DD-PBE0 on HSE06 geometries run on wurtzite AlN, boron–magnesium complex (B_{Al}–Mg_{Al}), charge 0, spin 1/2, about Cs symmetry, nucleus: Al with 4 N at 1.84 to 1.89 Å, 1.89 Å from the atom with the most spin, mean of 2 alike (remark: the isotropic part lacks core polarization) finished: isotropic ²⁷Al HFCC = -27.0 MHz, axial part b of the aluminum-27 hyperfine interaction (A∥ = A_iso + 2b) = 1.15 MHz
r2SCAN on HSE06 geometries run on alpha-Al2O3 [R-3c], Hf on Al's site next to N on O's site, charge -1, spin 1/2, about C1 symmetry, nucleus: Al with 6 O at 1.81 to 1.99 Å, 3.58 Å from the atom with the most spin (remark: the isotropic part lacks core polarization) finished: isotropic ²⁷Al HFCC = 21.7 MHz, axial part b of the aluminum-27 hyperfine interaction (A∥ = A_iso + 2b) = 0.77 MHz